{"compound": "BN", "space_group": "F-43m", "system": "V migration by the interstitial mechanism, path: the lowest for long-range travel, charge +2", "method": "r2SCAN", "remark": "a change of spin could lower the barrier; not checked against measurements", "activation barrier for hopping [eV]": 2.17}
{"compound": "diffusion of the interstitial C along the Σ5 (310)[001] symmetric tilt grain boundary in θ-CuAl2", "method": "r2SCAN", "remark": "not checked against measurements; some host atoms leave their sites in the lowest form", "diffusion barrier along [001] [eV]": 0.62, "diffusion barrier along [13̄0] [eV]": 2.04, "migration barrier along the easiest direction, referenced to bulk [eV]": -0.23, "migration barrier in the easiest direction minus the bulk's, plus the segregation energy [eV]": -0.52}
{"compound": "Ag", "space_group": "Fm-3m", "system": "Mg migration by the vacancy mechanism, path: the lowest for long-range travel, on Ag's site, paired with a vacancy of Ag", "method": "RPBE", "activation barrier for hopping [eV]": 0.52}
{"compound": "TiTaN2", "space_group": "I41/amd", "system": "Sb migration by the interstitial mechanism, an ordered alloy", "method": "PBEsol on r2SCAN geometries", "remark": "not checked against measurements", "diffusion barrier along [100] [eV]": 2.37, "migration energy for three-dimensional diffusion [eV]": 2.37, "highest saddle-point energy along the Sb diffusion path relative to bulk Sb [eV]": 15.25, "true interstitial energy above the ground-state configuration on a host lattice site [eV]": 1.65, "direct interstitial hopping barrier (no intermediate substitutional configuration) [eV]": 1.47}
{"compound": "ZrSi₂", "space_group": "#63", "system": "migration of the Cu interstitial, axis convention c < a < b", "method": "PBEsol on r2SCAN geometries", "remark": "not checked against measurements", "migration energy in the (010) plane [eV]": 2.28, "upper limit on the migration energy for diffusion in all three dimensions [eV]": 4.25, "highest saddle-point energy along the Cu diffusion path relative to bulk Cu [eV]": 2.91}
{"compound": "diffusion of the pair of substitutional Mg and a vacancy on Ni sites along the (011) twin boundary in MnP-type NiSi", "method": "RPBE", "remark": "not checked against measurements; a path might leave an antisite behind", "diffusion barrier along [100] [eV]": 1.79, "diffusion barrier along [011̄] [eV]": 2.27, "migration barrier along the easiest direction, referenced to bulk [eV]": -0.29, "migration barrier in the easiest direction minus the bulk's, plus the segregation energy [eV]": -1.14}
{"compound": "AlTa₂C", "space_group": "#194", "system": "La diffusing by the vacancy mechanism, substitutional on the Al site, paired with V_Al", "method": "PBEsol on r2SCAN geometries", "remark": "not checked against measurements; an upper bound; activation energies built on it missed their lab check", "migration energy in the (001) plane [eV]": 0.88, "energy of the highest solute–vacancy exchange transition state above the lowest-energy solute–vacancy pair [eV]": 0.04}
{"compound": "Ti2CN", "space_group": "I41/amd", "system": "Ni migration by the interstitial mechanism, an ordered alloy", "method": "r2SCAN", "remark": "not checked against measurements", "diffusion barrier along [100] [eV]": 1.35, "migration energy for three-dimensional diffusion [eV]": 1.53, "highest saddle-point energy along the Ni diffusion path relative to bulk Ni [eV]": 6.59}